Compound	Case	Method	Remark	Result
amorphous HfO2 film surface with an areal OH density of 6.7/nm²	reaction HfCl4 → HfCl3* + Cl* at a full inhibitor layer of methanethiol (bound by MeSH + OH* → CH3S* + H2O; 3.3 per nm²), surface cell area 1.19 nm²	optB88-vdW//r2SCAN+rVV10	not checked against measurements; from a constrained structure, not a true saddle; one patch of a glass that a learned potential made; the constraint may raise the top	ΔE‡ relative to the separated reactants -0.61 eV; activation barrier relative to the adsorbed state 0.89 eV; ΔETS, inhibited minus uninhibited surface, each at its best site 1.39 eV
bare (100) face of TiN	reaction Cu(dmap)2 → C10H23CuN2O2* + H* (by C-H scission, with the H going to the surface's N; Cu(dmap)2 = bis(1-dimethylamino-2-propoxo)copper), A = 1.78 nm², P = 10 Pa	transition-state theory on rev-vdW-DF2//r2SCAN+rVV10	this method missed its lab check on sticking probabilities; the adsorbed molecule has a nearly broken bond; the product can fall back, so it assumes a further step that takes 1 s; with estimated vibrations	log10 of the net turnover frequency in s⁻¹ at 150 °C, neglecting competing reactions -15.5; log10 of the net turnover frequency in s⁻¹ at 250 °C, neglecting competing reactions -12.5; log10 of the net turnover frequency in s⁻¹ at 350 °C, neglecting competing reactions -10.5; log10 of the net turnover frequency in s⁻¹ at 450 °C, neglecting competing reactions -9.0
methylated a-SiO2 slab modeling SiOCH, bearing 2.8 Si-CH3 groups and 1.4 OH groups per nm²	reaction O-H* + Cu(hfac)2 → O-Cu(hfac)* + Hhfac (Cu(hfac)2 = bis(hexafluoroacetylacetonato)copper) at a full inhibitor layer of (dimethylamino)trimethylsilane (bound by SiMe3(NMe2) + H* → SiC3H9* + C2H7N; 0.7 per nm²), surface cell area 1.45 nm²	rev-vdW-DF2//r2SCAN+rVV10	not checked against measurements; one patch of a glass that a learned potential made; the slab may have a lower form	net reaction energy with reactants and products at infinite separation 1.12 eV
W(110) + (2×1)-O(3-fold hollow) at θ = 1/2	reaction [C6H5N]H* + Ru(EtCp)2 → [C6H5N]Ru(EtCp)* + EtCpH (Ru(EtCp)2 = bis(ethylcyclopentadienyl)ruthenium) at a full inhibitor layer of aniline (bound by aniline → C6H6N* + ½ H2; 3.5 per nm²), surface cell area 1.70 nm²	r2SCAN+rVV10	not checked against measurements; from a constrained structure, not a true saddle	ΔE‡ relative to the separated reactants 5.15 eV; activation barrier relative to the adsorbed state 5.72 eV
pristine Cu(111)	bis(diethylamino)silane adsorbed on a full inhibitor layer of aniline (bound by aniline → C6H6N* + ½ H2; 5.4 per nm²), A = 1.48 nm², P = 10 Pa	transition-state theory on optB88-vdW//r2SCAN+rVV10	not checked against measurements; with estimated vibrations	log10 of the equilibrium fractional coverage of the molecular (non-dissociated) precursor state at 250 °C, ignoring its reactions -8.4
bare Ru(0001)	reaction Hf(OtBu)4 → C16H35HfO4* + H* (by C-H scission; Hf(OtBu)4 = tetrakis(tert-butoxo)hafnium) at a full inhibitor layer of (dimethylamino)trimethylsilane (bound by SiMe3(NMe2) → SiC5H14N* + ½ H2; 1.9 per nm²), 1.57 nm² cell	rev-vdW-DF2//r2SCAN+rVV10	not checked against measurements; an unconfirmed saddle; the inhibitors move aside, over an unknown barrier	activation barrier relative to the adsorbed state 1.40 eV
amorphous Si3N4 surface with 4.3 NH2 nm⁻² and 4.3 NH nm⁻²	reaction N-H* + Hf(NMe2)4 → N-Hf(NMe2)3* + HNMe2 (Hf(NMe2)4 = tetrakis(dimethylamido)hafnium) at a full inhibitor layer of phenol (bound by phenol → C6H5O* + H*; 1.7 per nm²), less one molecule per cell,, A = 1.16 nm², P = 10 Pa	transition-state theory on ωB97M-V//r2SCAN+rVV10	not checked against measurements; its edge-sharing tetrahedra may be unusually reactive; one patch of a glass that a learned potential made; the slab has a lower form; with estimated vibrations	log10 of the net turnover frequency in s⁻¹ at 150 °C, neglecting competing reactions 3.8; log10 of the net turnover frequency in s⁻¹ at 250 °C, neglecting competing reactions 2.1; log10 of the net turnover frequency in s⁻¹ at 350 °C, neglecting competing reactions 0.8